Relaxed structures from a DFT study of an extra B atom in amorphous Ti35Si22N43

They can include metastable forms, forms that only their symmetry keeps from distorting, and reference structures, such as a clean host or a free molecule. Many lattices were held, and may come from another functional. Learned potentials proposed many of the starting structures, and made any amorphous part.

A cell of the glass with one added B atom (1 B, 50 N, 26 Si and 40 Ti atoms), relaxed in r2SCAN:
117
Lattice="11.0478 -0.1079 -0.0498 -0.1122 11.6351 0.0535 -0.0484 0.055 11.3222" pbc="T T T"
Si 8.116 5.745 0
N 3.366 6.089 0.018
N 8.795 0.682 0.134
Ti 2.044 10.774 0.067
N 3.989 10.172 0.231
Ti 5.978 3.207 0.503
N 8.225 7.428 0.475
Si 6.741 8.404 0.524
N 4.132 3.593 0.645
Si 10.836 4.703 0.71
N 5.232 1.185 0.989
Ti 3.313 1.893 1.056
N 9.119 4.808 1.095
Si 0.367 7.004 1.314
Si 3.673 5.084 1.38
Ti 9.879 8.876 1.377
Ti 9.593 0.584 1.863
Si 1.284 3.42 1.878
N 3.539 8.17 1.996
N 6.258 8.434 2.142
N 2.153 10.897 2.078
Ti 3.983 10.159 2.229
N 4.992 5.76 2.308
N 10.453 10.544 2.329
N 6.659 3.333 2.377
Ti 9.172 6.529 2.425
N 2.396 4.722 2.508
Si 4.948 7.446 2.636
Ti 1.741 8.628 2.632
Ti 5.491 1.642 2.857
N 9.881 2.225 2.874
N 8.268 -0.008 3.039
N 3.629 1.89 3.136
Ti 8.716 3.9 3.064
Si 0.829 11.32 3.123
Si 6.164 4.812 3.189
N 9.074 8.333 3.273
N 5.167 11.242 3.37
Ti 0.83 5.68 3.568
Si 0.427 1.902 3.759
Ti 7.113 8.156 4
Si 6.762 11.356 3.985
Ti 2.576 3.342 4.081
N 9.734 5.558 4.051
Ti 9.223 10.128 4.12
N 1.53 7.369 4.176
N 5.146 7.774 4.325
N 3.101 9.766 4.283
Ti 3.448 0.36 4.458
Ti 8.809 1.602 4.472
N 6.756 1.296 4.632
N 7.149 9.957 4.877
N 8.619 3.443 5.122
Ti 7.716 5.29 5.124
Ti 9.57 7.435 5.123
Ti 3.292 7.747 5.142
Ti 4.996 9.743 5.083
Si 1.533 10.143 5.066
N 1.231 4.368 5.261
Si 4.982 4.605 5.303
Si 10.456 0.452 5.836
Ti 10.464 4.774 5.847
N 3.918 5.923 5.771
Si 0.972 7.334 5.94
N 7.683 7.279 5.859
N 9.607 9.364 5.969
N 4.654 11.505 6.041
Si 5.811 1.243 6.054
Si 3.928 2.653 6.205
Ti 5.66 7.061 6.293
Ti 1.075 2.625 6.425
N 4.285 8.787 6.603
Ti 7.824 9.105 6.75
Si 1.536 0.029 6.855
Ti 2.396 5.358 6.857
Ti 8.564 2.863 7.079
N 10.547 3.312 7.226
Si 6.483 4.516 7.236
Ti 0.081 9.31 7.171
N 6.928 1.236 7.369
Ti 8.25 6.39 7.741
Ti 4.565 10.568 7.738
Si 10.914 6.64 7.849
N 6.52 10.294 7.862
B 7.237 -0.029 8.076
Ti 3.432 7.85 8.074
Si 2.882 3.197 8.205
N 5.414 7.134 8.28
Ti 5.49 2.337 8.56
N 8.146 8.225 8.584
N 5.45 4.365 8.668
N 2.963 5.978 8.672
Si 2.219 10.024 8.787
Ti 10.272 4.345 8.947
N 4.697 0.448 9.111
Ti 2.808 0.895 9.068
Ti 6.275 8.624 9.141
N 8.143 0.114 9.169
N 8.973 2.909 9.264
Ti 7.402 4.163 9.474
N 8.785 5.704 9.713
Ti 4.849 5.955 9.809
Ti 9.542 7.758 9.88
Si -0.098 10.132 9.857
Si 8.229 1.613 10.047
N 6.638 2.319 10.216
Ti 1.753 6.01 10.155
N 0.398 4.603 10.498
Si 8.238 10.846 10.679
N 5.514 7.741 10.801
Si 1.126 8.411 10.843
N 9.475 9.701 10.803
N 2.408 1.046 10.915
Ti 5.176 11.501 10.957
N 6.544 5.035 11.106
N 6.763 10.051 11.057
Ti 3.627 8.219 11.246
